ScBiSb2Te6, free-standing 2D crystal by DFT (PBE) (remark: doubtful) → E_vac − E_VBM 4.8 eV
Cd6SeSTe4 (space group P3), -2.4% uniaxial strain along [1-100] by r2SCAN meta-GGA → calculated minimum vertical band gap 0.756 eV
CaZrPt6B (space group P4mm) by PET-OMat-S (machine-learned potential) → c11 242.6 GPa, c12 145.4 GPa, c13 145.0 GPa, c33 233.1 GPa, c44 -3.52 GPa
W2MoO9 (space group Cmmm), -1% biaxial strain in the (010) plane by vdW-DF-cx → atomic volume 15 Å3/atom
MgCdSiGeO6 (space group R3), +0.75% biaxial strain in the (0001) plane by MACE-MPA-0 (machine-learned potential) → atomic volume 10 Å3/atom
yttrium(III) bromide (space group Pm-3m) by PET-OMat-S (machine-learned potential) → bulk elastic modulus 29 GPa
Ga4SeS3, free-standing 2D crystal, +0.8% uniaxial strain in its plane, at right angles to a shortest lattice vector by DFT (PBEsol) (remark: doubtful) → E_vac − E_VBM 6.1 eV
ZrSn3S8 (space group R-3m) by DFT (PBE) (remark: doubtful: it includes the strain energy of another functional's geometry) → formation enthalpy -0.5 eV per atom